hydrogen-passivated Si(100)-2×1 surface with a single H on every dimer atom, C atom (in C4F5; bonded to 2 F and C; 2.6 Å above the adsorbate-free surface's top heavy atom) of reacted hexafluorobutadiene (split into C4F5 (on Si) and F (on Si)), at a coverage of 0.85/nm²
functional: r2SCAN+rVV10
remark: other products may be lower
bonded C–F distance: 1.31 Å
interatomic distance between bonded C atoms: 1.33 Å